Simulation summary

Calculations on the aqueous [SnCl2(OH)2]²⁻ ion (seesaw, singlet) with B3LYP-D4/C-PCM with no outer waters yield a minimum Sn–Cl bond length of 2.739 angstrom, a maximum Sn–Cl bond length of 2.990 angstrom and a length of the Sn–O(H) bond of 2.134 angstrom.